We ran r2SCAN+rVV10 on Bi16Te3 [No. 166] and found that its N(EF) including spin-orbit coupling is 0.05 per eV per atom.